Calculated properties

AgCdSbS₄ (space group C2), C2 order
functional: r²SCAN+D3(BJ)
remark: doubtful: it includes the strain energy of another functional's geometry
energy of formation: -0.2 eV/atom

Ga4N2PAs (space group P3m1)
functional: r2SCAN
energy of formation: -0.2 eV/atom

Mg₂Zn₄SSe₅ (space group Cm)
functional: HSE06
energy of formation: -1.1 eV/atom

Pt₁₀CuNi (space group P2/m)
functional: PET-OMat-S (machine-learned potential)
energy of formation: 0.0 eV/atom

Sc₂AgMg (space group Cmcm)
functional: PBEsol
energy of formation: -0.2 eV/atom

Rb₂ScSbS₄ (space group P2/m)
functional: LDA
energy of formation: -1.4 eV/atom

K₃RhClF₅ (space group Cm)
functional: PBEsol
energy of formation: -2.2 eV/atom

Ru₄CoAl₅ (space group P4/mmm)
functional: rMS-RPBEl
remark: doubtful: it includes the strain energy of another functional's geometry
energy of formation: -0.7 eV/atom